Q: What does r2SCAN give for Ca2Sb2O6(O2) (P-1, no. 2)?
A: The bulk modulus B_0 is 102 GPa.

Task: estimate the r2SCAN result for Ta2V4Ga3C3 (C2/c, no. 15).
Answer: shortest V–C bond length 2.03 Å, shortest Ta–C bond length 2.14 Å and shortest V–Ga bond length 2.69 Å

Task: estimate the r2SCAN result for LaAg2Al (P6_3/mmc, no. 194).
Answer: electron occupation of the 3p subshell per aluminum atom 2.6 and occupied Al 3p band center relative to the Fermi level -2.21 eV

Task: estimate the r2SCAN+U result for Tl3MgNi2F9 (P-3m1, no. 164).
Answer: magnitude of m_s(Ni) with SOC 1.76 Bohr magnetons

Task: estimate the r2SCAN result for Hf5CoRu4 (P4/mmm, no. 123) (remark: metallic, and in good metals electrons carry most of the heat).
Answer: Pugh's ductility index (B/G) 1.95, longitudinal wave speed c_L 4.92 km/s, transverse wave speed c_T 2.71 km/s, average sound velocity 3.02 km/s, θ_D 352 K and minimum phonon thermal conductivity 0.88 W m⁻¹ K⁻¹

Q: What does r2SCAN shifted to the HSE06 gap give for NbON (C2/m)?
A: The photon energy at which the direct absorption coefficient reaches 1 μm⁻¹ is 2.97 eV, the computed optical absorption onset relative to E_g is 0.13 eV, the photon energy at which the direct absorption coefficient reaches 10 μm⁻¹ is 3.32 eV, the direct absorption coefficient at 589 nm is 0.00 per μm and the limiting efficiency of a 0.5-micrometre-thick solar cell based on the direct absorption spectrum is 4.7 %.

Q: What does r2SCAN give for ZnGa5Al4 (C2/m, no. 12)?
A: The plasma energy ħω_p is 8.28 eV, the rms electron group velocity at E_F is 11.4 ×10⁵ m/s, the resistivity–mean free path product (ρλ) is 8.59 ×10⁻¹⁶ Ω m², the ħω_p,min is 7.33 eV, the ħω_p (max) is 8.77 eV and the ρλ product along the best axis is 7.74 ×10⁻¹⁶ Ω m².

Q: What does r2SCAN+rVV10 give for LiTl2SbS4 (I-4, no. 82)?
A: The m_e* is 1.20 m_0.

Q: What does r2SCAN give for Cu5O2(SeO3)2Cl2 (P2_1/c, no. 14)?
A: The m_e* is 11.00 m_0.

Task: estimate the r2SCAN result for Pd12PtSn3 (P4/mmm, no. 123).
Answer: density of states at the Fermi level 0.44 per eV per atom

Task: estimate the r2SCAN result for La2Ir4AuSb3 (P-4m2, no. 115).
Answer: optical dielectric constant (real part, 633 nm) 5.8 and imaginary part of the dielectric function at 633 nm 16

Task: estimate the r2SCAN result for Fe4PdPt3 (Pmmm, no. 47).
Answer: 11 component of the elastic stiffness tensor in Voigt notation 301 GPa, 12 component of the elastic stiffness tensor in Voigt notation 164 GPa, 13 component of the elastic stiffness tensor in Voigt notation 164 GPa, 22 component of the elastic stiffness tensor in Voigt notation 270 GPa, 23 component of the elastic stiffness tensor in Voigt notation 184 GPa and 33 component of the elastic stiffness tensor in Voigt notation 269 GPa

Task: estimate the r2SCAN+U+rVV10 result for Li2Mn2Cl7 (C2/m, no. 12).
Answer: separation of the two highest valence bands in the VBM spin channel 0.01 eV

Task: estimate the r2SCAN result for SrCa2Au (Pnma, no. 62) (remark: elastically unstable).
Answer: 44 component of the elastic stiffness tensor in Voigt notation -1.0 GPa, 55 component of the elastic stiffness tensor in Voigt notation 13.8 GPa and 66 component of the elastic stiffness tensor in Voigt notation 13.8 GPa

Task: estimate the r2SCAN result for HfZr3Se6 (C2/m, no. 12).
Answer: shortest Hf–Se bond length 2.64 Å and shortest Zr–Se bond length 2.66 Å

Q: What does r2SCAN give for ScMg2 (Cmcm, no. 63)?
A: The reflectance at a wavelength of 450 nm is 57 %, the reflectance at a wavelength of 550 nm is 58 %, the reflectance at a wavelength of 633 nm is 59 % and the reflectance at a wavelength of 650 nm is 59 %.